First-principles data

Calculations on an unsupported 6-cation-layer (010) slab cleaved from ferroelectric o-Hf0.5Zr0.5O2 (Pca21) (polar axis c, Hf and Zr in alternate planes, with 3 H2O taken up on each face per 27 Å² cell) with PBEsol on r2SCAN+rVV10 geometries (remark: not checked against measurements; some molecules are loosely bound and turn easily; sensitive to the arrangement of H) yield a magnitude of the vacuum-level offset between the two faces of 0.06 eV.
With r2SCAN on r2SCAN+rVV10 geometries, we obtain for a freestanding (112)-oriented tetragonal HfO2 (P42/nmc) thin film with a thickness of 8 cation layers (indexed on a 3.6 × 3.6 × 5.2 Å cell, with 3 HCl taken up on each face per 36 Å² cell) (remark: not checked against measurements; it may have no barrier to the lower form; sensitive to the arrangement of H; only metastable) a magnitude of the vacuum-level offset between the two faces of 0.16 eV.